Simulation summary

| formula | symmetry | theory | result |
|---|---|---|---|
| rhombohedral AlRu₄Ti₃ | R3̄m | r2SCAN meta-GGA | Ti 3d PDOS at E_F (states/eV/Ti atom) 0.44; Ru 4d PDOS at E_F (states/eV/Ru atom) 0.33; Al 3p PDOS at E_F (states/eV/Al atom) 0.35 |
| monoclinic GaZnPd₆Ba₂ | C2/m | r2SCAN meta-GGA | Ba 5d PDOS at E_F (states/eV/Ba atom) 0.23; Pd 4d PDOS at E_F (states/eV/Pd atom) 0.13; Zn 3d PDOS at E_F (states/eV/Zn atom) 0.007; Ga 4s PDOS at E_F (states/eV/Ga atom) 0.049; Ga 4p PDOS at E_F (states/eV/Ga atom) 0.55 |
| tetragonal CuNiSrGe₂ | I4̄m2 | r2SCAN meta-GGA | Sr 4d PDOS at E_F (states/eV/Sr atom) 0.45; Ni 3d PDOS at E_F (states/eV/Ni atom) 0.82; Cu 3d PDOS at E_F (states/eV/Cu atom) 0.17; Ge 4s PDOS at E_F (states/eV/Ge atom) 0.045; Ge 4p PDOS at E_F (states/eV/Ge atom) 0.48 |
| tetragonal Ti₃ZrGe₂ | I4mm | r2SCAN meta-GGA | Zr 4d PDOS at E_F (states/eV/Zr atom) 0.64; Ti 3d PDOS at E_F (states/eV/Ti atom) 0.78; Ge 4s PDOS at E_F (states/eV/Ge atom) 0.005; Ge 4p PDOS at E_F (states/eV/Ge atom) 0.081 |
| TlGaGeTe3 | Cmcm | r2SCAN+rVV10 | Te 5s PDOS at E_F (states/eV/Te atom) 0.00; Te 5p PDOS at E_F (states/eV/Te atom) 0.016 |
| monoclinic Zn₂Pd₂Sc | C2/m | r2SCAN meta-GGA | Sc 3d PDOS at E_F (states/eV/Sc atom) 0.65; Pd 4d PDOS at E_F (states/eV/Pd atom) 0.14; Zn 3d PDOS at E_F (states/eV/Zn atom) 0.005 |
| tetragonal Ni₉TiAs₂ | P4/mmm | r2SCAN meta-GGA | Ti 3d PDOS at E_F (states/eV/Ti atom) 0.37; Ni 3d PDOS at E_F (states/eV/Ni atom) 0.60; As 4s PDOS at E_F (states/eV/As atom) 0.031; As 4p PDOS at E_F (states/eV/As atom) 0.52 |
| tetragonal Rh₄La₂Sb₃Te | P4̄m2 | r2SCAN meta-GGA | Te 5p PDOS at E_F (states/eV/Te atom) 0.28 |